Relaxed structures from a DFT study of As on Se's site at the Zn core of the 30° Shockley partial in ZnSe (F-43m)

They can include metastable forms and reference structures, such as a clean host or a free molecule. Learned potentials proposed many of the starting structures, and made any amorphous part.

The defect in the dipole's cell (AsSe287Zn288, charge -1), relaxed in r2SCAN:
576
Lattice="21.4935 -19.6491 0.9503 20.2659 19.6491 -1.1305 0 0 16.0278" pbc="T T T"
Se 11.008 9.374 -0.537
Zn 27.244 10.259 -0.525
Se 27.236 12.69 -0.484
Se 15.69 6.111 -0.378
Zn 24.968 6.969 -0.417
Se 17.988 9.385 -0.378
Se 24.94 9.413 -0.43
Zn 13.331 10.178 -0.437
Zn 20.303 10.209 -0.376
Se 13.356 12.652 -0.432
Se 20.313 12.663 -0.354
Zn 15.685 13.463 -0.363
Zn 22.631 13.5 -0.387
Zn 22.728 3.685 -0.269
Se 22.667 6.133 -0.349
Zn 18.002 6.926 -0.345
Se 22.665 15.948 -0.318
Zn 18.072 16.76 -0.27
Se 25.248 -0.424 -0.07
Zn 20.613 0.408 -0.085
Zn 27.499 0.472 -0.129
Zn 13.694 0.388 -0.032
Se 16.165 -3.693 0.147
Zn 18.451 -2.866 0.084
Zn 25.429 -2.877 0.117
Se 27.866 -6.952 0.248
Se 30.202 -3.631 0.227
Se 13.919 -6.969 0.331
Zn 30.188 -6.127 0.322
Zn 11.546 -2.867 0.288
Zn 9.292 -6.149 0.541
Se 9.272 -3.732 0.614
Zn 32.55 -2.901 0.57
Se 37.23 -3.722 0.66
Zn 4.724 -2.851 0.747
Se 32.762 -0.411 0.847
Se 39.686 -0.429 0.804
Zn 37.405 0.417 0.849
Se 4.805 -0.401 0.854
Zn 9.391 0.277 1.049
Zn 2.54 0.429 0.952
Se 37.595 2.862 1.064
Zn 5.124 3.675 1.193
Zn 33.071 3.78 1.183
Se 33.062 6.204 1.264
Zn 30.739 0.698 1.396
Se 9.818 2.76 1.366
Zn 7.52 6.896 1.399
Se 30.74 3.053 1.46
Se 12.166 6.043 1.535
Zn 28.416 7.035 1.451
Se 28.404 9.462 1.473
Zn 26.086 13.512 1.532
Zn 12.173 3.534 1.59
Se 26.13 6.16 1.591
Zn 14.48 6.882 1.612
Se 14.493 9.359 1.573
Se 21.466 9.396 1.625
Zn 16.813 10.182 1.623
Zn 23.776 10.228 1.578
Se 16.838 12.647 1.64
Se 23.773 12.671 1.607
Se 16.955 2.849 1.725
Se 23.895 2.859 1.748
Zn 19.251 3.668 1.745
Zn 26.166 3.72 1.651
Se 19.186 6.122 1.664
Zn 21.492 6.945 1.651
Zn 19.161 13.476 1.654
Se 19.209 15.933 1.724
Zn 21.537 16.777 1.699
Se 21.788 -0.419 1.935
Se 28.709 -0.403 1.925
Zn 17.148 0.398 1.916
Zn 24.069 0.416 1.912
Se 14.881 -0.427 1.973
Se 24.254 -16.766 2.107
Zn 19.645 -15.946 2.136
Se 19.631 -3.684 2.098
Se 26.642 -3.673 2.144
Zn 14.974 -2.871 2.139
Zn 21.93 -2.87 2.084
Se 19.706 -13.494 2.21
Se 26.662 -13.504 2.225
Zn 22.028 -12.673 2.19
Se 22.045 -10.215 2.212
Zn 17.411 -9.394 2.248
Zn 24.366 -9.407 2.227
Se 17.385 -6.95 2.23
Se 24.357 -6.944 2.191
Zn 19.688 -6.133 2.18
Zn 26.678 -6.145 2.234
Zn 28.965 -2.879 2.183
Zn 15.114 -12.651 2.288
Se 29.02 -10.263 2.317
Se 15.103 -10.215 2.328
Se 31.354 -6.955 2.348
Zn 12.749 -6.138 2.335
Se 12.705 -3.718 2.286
Zn 31.339 -9.444 2.401
Zn 10.459 -9.39 2.478
Se 10.446 -6.965 2.529
Zn 33.688 -6.177 2.513
Se 33.731 -3.697 2.578
Zn 8.134 -2.825 2.628
Se 5.827 -3.708 2.734
Zn 36.084 -2.9 2.666
Se 36.23 -0.435 2.842
Zn 40.855 0.418 2.817
Se 1.376 -0.413 2.946
Zn 6.016 0.368 2.865
Zn 33.982 0.466 2.869
Se 8.225 -0.465 2.978
Zn 36.471 3.712 3.071
Se 6.265 2.842 3.196
Se 34.149 2.89 3.18
Zn 31.909 7.017 3.284
Zn 8.665 3.503 3.382
Se 8.673 6.033 3.406
Zn 29.56 3.83 3.465
Se 29.585 6.242 3.451
Zn 10.989 6.874 3.516
Se 11.005 9.366 3.467
Zn 27.239 10.265 3.486
Se 27.235 12.693 3.523
Se 13.433 2.798 3.633
Se 15.688 6.103 3.625
Zn 24.959 6.975 3.593
Se 17.987 9.382 3.628
Se 24.936 9.416 3.578
Zn 13.327 10.177 3.566
Zn 20.302 10.208 3.63
Se 13.353 12.654 3.571
Zn 15.683 13.462 3.643
Zn 22.631 13.499 3.62
Se 27.333 2.894 3.672
Zn 15.726 3.637 3.701
Zn 22.723 3.687 3.74
Se 22.662 6.134 3.659
Zn 17.999 6.922 3.659
Se 20.313 12.662 3.653
Se 22.665 15.947 3.691
Zn 18.071 16.76 3.735
Se 20.436 2.854 3.764
Se 11.443 -0.512 3.859
Se 18.327 -0.418 3.938
Se 25.251 -0.421 3.937
Zn 20.609 0.407 3.923
Zn 27.499 0.471 3.901
Zn 13.652 0.323 3.979
Se 20.776 -16.777 4.131
Zn 23.109 -15.949 4.114
Se 23.123 -3.682 4.101
Zn 18.445 -2.866 4.091
Zn 25.432 -2.878 4.126
Se 23.175 -13.488 4.19
Zn 18.561 -12.669 4.219
Zn 25.508 -12.683 4.222
Se 18.568 -10.219 4.247
Se 25.531 -10.215 4.236
Zn 20.882 -9.402 4.215
Se 20.864 -6.948 4.186
Zn 16.211 -6.129 4.233
Zn 23.176 -6.14 4.187
Se 16.156 -3.688 4.151
Se 30.204 -3.623 4.236
Se 16.245 -13.493 4.283
Zn 13.939 -9.396 4.339
Zn 27.861 -9.421 4.302
Se 13.915 -6.964 4.333
Se 27.866 -6.941 4.254
Zn 30.189 -6.123 4.33
Zn 11.563 -2.846 4.327
Se 11.625 -10.204 4.467
Zn 9.287 -6.134 4.552
Se 9.271 -3.723 4.612
Zn 32.555 -2.907 4.581
Se 37.228 -3.722 4.666
Zn 4.724 -2.852 4.757
Se 39.686 -0.428 4.809
Se 4.804 -0.402 4.877
Se 32.77 -0.415 4.862
Zn 37.406 0.416 4.86
Zn 2.54 0.427 4.963
Se 37.583 2.863 5.065
Zn 5.113 3.68 5.185
Zn 33.081 3.791 5.207
Se 33.062 6.209 5.278
Zn 30.743 0.676 5.41
Se 9.899 2.767 5.438
Zn 7.514 6.91 5.375
Se 30.751 3.038 5.457
Se 12.185 6.087 5.541
Zn 28.412 7.034 5.466
Se 28.404 9.458 5.477
Zn 26.091 13.52 5.539
Zn 12.206 3.604 5.588
Se 26.128 6.162 5.595
Zn 14.501 6.901 5.616
Se 14.5 9.373 5.578
Se 21.465 9.399 5.633
Zn 16.819 10.189 5.629
Zn 23.775 10.234 5.587
Se 16.84 12.652 5.646
Se 23.777 12.678 5.615
Se 16.947 2.849 5.728
Zn 26.163 3.724 5.669
Se 19.182 6.123 5.671
Zn 21.487 6.948 5.659
Zn 19.162 13.478 5.661
Se 19.207 15.934 5.73
Zn 21.534 16.778 5.706
Zn 10.274 0.277 5.768
Se 23.896 2.859 5.752
Zn 19.244 3.669 5.751
Se 21.789 -0.419 5.941
Se 28.708 -0.404 5.94
Zn 17.148 0.4 5.929
Zn 24.07 0.417 5.923
Se 14.883 -0.432 5.99
Se 24.249 -16.766 6.114
Zn 19.639 -15.947 6.14
Se 19.631 -3.683 6.102
Zn 21.93 -2.87 6.091
Se 19.702 -13.494 6.216
Se 26.659 -13.499 6.225
Zn 22.026 -12.674 6.197
Se 22.044 -10.215 6.219
Zn 24.366 -9.408 6.235
Se 17.385 -6.95 6.234
Se 24.357 -6.944 6.199
Zn 19.689 -6.133 6.186
Zn 26.678 -6.147 6.246
Se 26.642 -3.674 6.154
Zn 14.982 -2.872 6.158
Zn 28.965 -2.887 6.198
Zn 15.117 -12.647 6.299
Se 29.019 -10.253 6.314
Se 15.102 -10.213 6.334
Zn 17.411 -9.393 6.255
Se 12.716 -3.733 6.304
Zn 31.341 -9.446 6.406
Se 31.354 -6.955 6.353
Zn 12.752 -6.154 6.35
Zn 10.46 -9.396 6.488
Se 10.446 -6.972 6.532
Zn 33.689 -6.179 6.52
Se 33.732 -3.7 6.587
Zn 8.165 -2.857 6.647
Se 5.842 -3.695 6.742
Zn 36.085 -2.901 6.674
Zn 40.851 0.419 6.824
Se 8.214 -0.437 6.905
Se 36.233 -0.436 6.851
Zn 5.981 0.443 6.873
Zn 33.986 0.465 6.896
Se 1.37 -0.413 6.953
Zn 36.471 3.713 7.082
Se 6.277 2.885 7.193
Se 34.15 2.89 7.192
Zn 31.908 7.016 7.309
Zn 8.674 3.621 7.369
Se 8.667 6.102 7.4
Zn 29.559 3.828 7.48
Se 29.584 6.24 7.454
Zn 11.001 6.884 7.53
Se 11.008 9.374 7.476
Zn 27.239 10.265 7.493
Se 27.235 12.694 7.53
Se 13.444 2.829 7.639
Se 15.69 6.111 7.636
Zn 24.958 6.976 7.604
Se 17.987 9.385 7.637
Se 24.936 9.417 7.584
Zn 13.331 10.178 7.575
Zn 20.302 10.21 7.639
Se 13.357 12.652 7.576
Zn 22.631 13.5 7.629
Se 27.331 2.893 7.676
Zn 15.747 3.648 7.716
Zn 22.719 3.687 7.744
Se 22.661 6.134 7.664
Zn 18.002 6.926 7.67
Se 20.313 12.663 7.66
Zn 15.685 13.462 7.651
Se 22.664 15.948 7.696
Zn 18.072 16.759 7.744
Se 20.432 2.854 7.767
Se 11.452 -0.466 7.938
Se 18.332 -0.42 7.944
Se 25.251 -0.421 7.946
Zn 20.612 0.407 7.93
Zn 27.5 0.471 7.928
Zn 13.694 0.388 7.981
Se 20.773 -16.776 8.134
Zn 23.107 -15.948 8.122
Se 23.122 -3.681 8.108
Zn 18.45 -2.867 8.098
Zn 25.432 -2.876 8.138
Se 23.176 -13.488 8.197
Zn 18.56 -12.668 8.228
Zn 25.512 -12.688 8.23
Se 25.532 -10.219 8.244
Zn 20.881 -9.401 8.222
Se 20.863 -6.947 8.193
Zn 16.214 -6.135 8.241
Zn 23.175 -6.139 8.194
Se 16.164 -3.695 8.161
Se 30.204 -3.627 8.246
Se 16.243 -13.493 8.292
Se 18.567 -10.218 8.254
Zn 27.865 -9.432 8.312
Se 13.919 -6.971 8.345
Se 27.867 -6.948 8.262
Zn 30.189 -6.126 8.338
Zn 11.546 -2.867 8.303
Zn 13.94 -9.402 8.351
Se 11.625 -10.205 8.477
Zn 9.291 -6.149 8.556
Se 9.272 -3.732 8.628
Zn 32.555 -2.902 8.591
Se 37.23 -3.723 8.674
Zn 4.723 -2.85 8.762
Se 39.689 -0.429 8.818
Se 4.804 -0.401 8.868
Se 32.769 -0.416 8.875
Zn 37.409 0.416 8.871
Zn 2.539 0.429 8.965
Zn 9.391 0.277 9.063
Se 37.589 2.862 9.069
Zn 5.123 3.675 9.206
Zn 33.072 3.779 9.234
Se 33.062 6.203 9.293
Zn 30.747 0.695 9.427
Se 9.818 2.76 9.38
Zn 7.519 6.895 9.412
Se 30.742 3.051 9.455
Se 12.166 6.043 9.549
Zn 28.414 7.033 9.481
Se 28.404 9.46 9.48
Zn 26.086 13.512 9.549
Zn 12.173 3.533 9.604
Se 26.127 6.16 9.599
Zn 14.479 6.881 9.626
Se 14.493 9.359 9.586
Se 21.466 9.395 9.64
Zn 16.812 10.182 9.637
Zn 23.776 10.228 9.597
Se 23.773 12.671 9.622
Se 16.954 2.849 9.739
Zn 26.156 3.722 9.68
Se 19.186 6.122 9.679
Zn 21.492 6.945 9.669
Se 16.837 12.647 9.654
Zn 19.16 13.476 9.669
Se 19.208 15.933 9.739
Zn 21.537 16.777 9.714
Se 23.887 2.858 9.753
Zn 19.251 3.668 9.761
Se 21.788 -0.42 9.949
Zn 17.148 0.398 9.93
Zn 24.07 0.416 9.936
Se 14.881 -0.428 9.986
Se 28.715 -0.402 9.953
Se 24.253 -16.766 10.119
Zn 19.641 -15.947 10.146
Se 19.63 -3.684 10.111
Zn 21.929 -2.87 10.099
Se 19.704 -13.494 10.222
Se 26.661 -13.505 10.237
Zn 22.026 -12.673 10.203
Se 22.044 -10.215 10.225
Zn 24.365 -9.408 10.241
Se 17.385 -6.951 10.243
Se 24.358 -6.944 10.205
Zn 19.688 -6.134 10.194
Se 26.644 -3.673 10.161
Zn 14.973 -2.872 10.153
Zn 28.969 -2.882 10.211
Zn 15.113 -12.652 10.313
Se 29.02 -10.265 10.329
Se 15.103 -10.216 10.344
Zn 17.411 -9.394 10.265
Zn 26.678 -6.146 10.251
Se 12.704 -3.719 10.3
Zn 31.339 -9.447 10.414
Se 31.354 -6.96 10.36
Zn 12.749 -6.139 10.35
Zn 10.459 -9.392 10.5
Se 10.446 -6.966 10.543
Zn 33.689 -6.185 10.525
Se 33.736 -3.711 10.588
Zn 8.134 -2.825 10.642
Se 5.827 -3.708 10.749
Zn 36.084 -2.9 10.681
Zn 40.855 0.417 10.832
Se 36.235 -0.438 10.856
Zn 6.015 0.368 10.879
Zn 33.984 0.467 10.924
Se 8.225 -0.465 10.992
Se 1.377 -0.413 10.96
Zn 36.467 3.707 11.086
Se 6.264 2.841 11.21
Se 34.163 2.888 11.205
Zn 31.896 7.008 11.328
Zn 8.664 3.502 11.396
Se 8.672 6.031 11.419
Se 29.579 6.227 11.451
Zn 10.988 6.873 11.53
Se 11.004 9.364 11.48
Zn 27.243 10.258 11.502
Se 27.236 12.689 11.537
Se 13.433 2.798 11.647
Zn 29.595 3.788 11.58
Se 15.688 6.104 11.64
Zn 24.967 6.969 11.615
Se 17.987 9.382 11.643
Se 24.939 9.412 11.592
Zn 13.327 10.174 11.58
Zn 20.302 10.208 11.646
Se 13.353 12.649 11.585
Zn 22.631 13.499 11.636
Se 27.317 2.891 11.669
Zn 15.727 3.637 11.716
Se 22.667 6.132 11.673
Zn 17.999 6.922 11.675
Se 20.313 12.662 11.667
Zn 15.682 13.461 11.657
Se 22.665 15.947 11.706
Zn 18.07 16.759 11.75
Se 20.439 2.854 11.777
Zn 22.73 3.684 11.757
Se 11.443 -0.512 11.873
Zn 20.609 0.407 11.937
Zn 27.506 0.476 11.946
Se 18.326 -0.418 11.951
Se 25.252 -0.424 11.952
Zn 13.651 0.323 11.993
Se 20.772 -16.777 12.141
Zn 23.106 -15.95 12.126
Se 23.12 -3.684 12.114
Zn 18.445 -2.866 12.105
Zn 25.43 -2.878 12.144
Se 23.174 -13.49 12.203
Zn 18.561 -12.669 12.234
Zn 25.507 -12.686 12.235
Se 25.529 -10.218 12.249
Zn 20.882 -9.402 12.229
Se 20.863 -6.949 12.2
Zn 16.21 -6.129 12.248
Zn 23.175 -6.141 12.201
Se 16.156 -3.688 12.165
Se 16.25 -13.495 12.299
Se 18.57 -10.219 12.261
Zn 27.86 -9.425 12.315
Se 13.915 -6.963 12.347
Se 27.865 -6.947 12.268
Zn 30.188 -6.127 12.343
Se 30.209 -3.635 12.252
Zn 11.563 -2.846 12.341
Zn 13.937 -9.397 12.357
Se 11.625 -10.206 12.482
Zn 9.287 -6.135 12.567
Se 9.271 -3.724 12.625
Zn 32.569 -2.91 12.595
Se 37.228 -3.724 12.681
Zn 4.723 -2.852 12.772
Se 39.688 -0.429 12.824
Se 32.764 -0.452 12.871
Se 4.804 -0.403 12.891
Zn 37.407 0.414 12.876
Zn 2.539 0.427 12.977
Se 37.588 2.861 13.078
Zn 5.111 3.679 13.199
Zn 32.994 3.771 13.236
Se 33.085 6.215 13.295
Zn 30.74 0.723 13.429
Zn 7.513 6.908 13.388
Se 9.898 2.767 13.452
As 30.77 3.028 13.474
Zn 28.435 7.017 13.481
Se 28.407 9.45 13.49
Zn 12.206 3.604 13.602
Se 12.184 6.087 13.555
Se 26.139 6.153 13.609
Zn 14.5 6.901 13.631
Se 14.499 9.372 13.593
Se 21.468 9.397 13.647
Zn 16.818 10.188 13.643
Zn 23.779 10.231 13.602
Se 23.778 12.676 13.629
Zn 26.093 13.517 13.553
Se 16.95 2.85 13.742
Zn 26.183 3.709 13.685
Se 19.185 6.123 13.686
Zn 21.492 6.945 13.674
Se 16.839 12.651 13.661
Zn 19.161 13.478 13.675
Se 19.207 15.934 13.745
Zn 21.534 16.778 13.72
Zn 10.274 0.277 13.781
Se 23.902 2.858 13.768
Zn 19.248 3.668 13.766
Zn 17.149 0.4 13.942
Zn 24.07 0.415 13.935
Se 14.883 -0.431 14.004
Se 21.788 -0.419 13.954
Se 28.709 -0.441 13.953
Se 24.247 -16.767 14.127
Se 19.63 -3.682 14.116
Zn 21.93 -2.869 14.104
Zn 19.639 -15.949 14.154
Se 19.705 -13.496 14.23
Se 26.657 -13.501 14.239
Zn 22.026 -12.676 14.211
Se 22.043 -10.218 14.233
Zn 24.364 -9.414 14.249
Se 24.352 -6.952 14.213
Se 17.387 -6.945 14.247
Zn 19.69 -6.131 14.2
Se 26.63 -3.693 14.166
Zn 14.983 -2.871 14.171
Zn 28.949 -2.893 14.205
Zn 15.118 -12.639 14.314
Se 29.018 -10.257 14.328
Se 15.11 -10.203 14.348
Zn 17.415 -9.388 14.269
Zn 26.672 -6.159 14.259
Se 12.716 -3.732 14.318
Zn 31.34 -9.448 14.42
Se 31.354 -6.96 14.368
Zn 12.752 -6.154 14.364
Zn 10.459 -9.397 14.502
Se 10.446 -6.971 14.546
Zn 33.689 -6.186 14.537
Se 33.736 -3.713 14.607
Zn 8.165 -2.858 14.661
Zn 36.082 -2.899 14.688
Se 5.842 -3.697 14.756
Zn 40.851 0.419 14.839
Se 8.214 -0.437 14.919
Se 36.228 -0.436 14.864
Zn 5.982 0.443 14.887
Zn 33.973 0.474 14.875
Se 1.37 -0.413 14.968
Zn 36.478 3.711 15.099
Se 6.276 2.885 15.207
Se 34.178 2.89 15.207
Zn 31.897 7.012 15.298
Zn 8.673 3.621 15.383
Zn 29.607 3.789 15.392
Se 8.666 6.102 15.414
Se 29.581 6.232 15.485
Zn 11.001 6.885 15.545
Se 13.444 2.829 15.652
Se 27.342 2.896 15.703
Zn 15.747 3.648 15.729
Se 20.438 2.855 15.783
Se 11.452 -0.465 15.952
Se 18.333 -0.419 15.959
Zn 23.107 -15.949 16.137
Se 23.119 -3.683 16.122
Se 20.773 -16.777 16.15
Se 23.177 -13.489 16.212
Zn 18.563 -12.667 16.242
Zn 25.512 -12.689 16.245
Zn 20.882 -9.401 16.236
Se 20.862 -6.947 16.207
Zn 23.174 -6.14 16.207
Se 16.253 -13.492 16.304
Se 18.57 -10.217 16.268
Se 25.531 -10.221 16.258
Zn 27.864 -9.435 16.327
Zn 16.214 -6.133 16.255
Zn 13.939 -9.401 16.362
Se 11.625 -10.203 16.49
